formula  symmetry  theory  remark  result
Sr6YMnB6O18  P-1  r2SCAN+U  -  heat of formation -3.12 eV atom⁻¹
CsCl-type Mg0.5Hg0.5  -  the bands' velocities (r2SCAN, with PBEsol's spin-orbit correction)  -  ω_p (r2SCAN + SOC correction, if any) 8.93 eV
VScO3  Ibca  HSE  -  theoretical min. direct gap 2.53 eV
BaZrTeO6  P-31c  HSE  -  atomic volume 16.1 Å³ per atom
Cd2CaSb2  P-3m1  HSE  -  theoretical E_gap 0.76 eV
AlNi2Ho2  Immm  r²SCAN  4f moments left out  net spin moment 0.00 Bohr magnetons per atom
Ta4Bi5NaO18  Cm  G0W0 with spin-orbit coupling  -  theoretical E_gap 4.29 eV
ordered AgGaSe1.5S0.5  C2  r²SCAN  -  ρ 5.42 g cm⁻³; signed distance to the hull of all other phases (positive above) 2 meV per atom; E_coh 3.31 eV atom⁻¹